Calculated properties

Calculations on LiU3O8 [Amm2] with r²SCAN yield a density of 8.22 g cm⁻³, a ΔE vs. competing phases of 0 meV atom⁻¹ and a cohesive energy of 6.78 eV atom⁻¹.
Calculations on cubic Cs$_{2}$LiCo(CN)$_{6}$ [Fm$\bar{3}$m] with r2SCAN+rVV10 yield an elastic shear modulus of 10 GPa and an E of 26 GPa.
Calculations on hexagonal RbVF$_{3}$ [P6$_{3}$/mmc] (transition: Néel) with r2SCAN+U fit to orders yield a paramagnetic Curie temperature θ$_{p}$ by total-energy mapping of magnetic orders of -388 K, a magnon bandwidth from energy mapping of 53 meV and a magnon velocity from energy mapping of 20.0 km/s. In experiments on RbVF3 (cubic perovskite, Pm-3m), the Curie-Weiss temperature is -190 K (magnetic susceptibility).
With PBE0, we obtain for monoclinic Lu$_{4}$B$_{2}$O$_{9}$ [P2$_{1}$/c] a formation energy from the elements of -3.4 eV atom⁻¹.
Calculations on orthorhombic YRh$_{3}$Ga$_{2}$ [Imma] with r²SCAN yield a formation energy from the elements of -0.8 eV atom⁻¹.
With r²SCAN, we obtain for rhombohedral RbMnCl$_{4}$ [R$\bar{3}$] a magnetization M of 0.7 μB per atom.
With r2SCAN+U, we obtain for tetragonal Tl$_{2}$MnPdF$_{6}$ [I4/mmm] a density of 6.98 g cm⁻³ and a ΔE vs. competing phases of 63 meV atom⁻¹.
Calculations on CsScMgSb2 [I-4m2] with HSE06 yield a theoretical energy gap of 1.6 eV.
With HSE06, we obtain for trigonal BaGeTeO$_{6}$ [P312] a magnetization M of 0.0 μB per atom.
With r2SCAN+rVV10, we obtain for tetragonal CsCuZn$_{2}$Se$_{3}$ [P4$_{2}$/mmc] a magnetization M of 0.0 μB per atom.
Calculations on monoclinic (H$_{3}$O)Cl$_{2}$ [C2/m] with r2SCAN+D4 yield a density of 1.61 g cm⁻³ and a ΔE vs. competing phases of 16 meV atom⁻¹.
With r²SCAN, we obtain for tetragonal Tl$_{2}$BI$_{6}$ [I$\bar{4}$2m] a magnetization M of 0.0 μB per atom.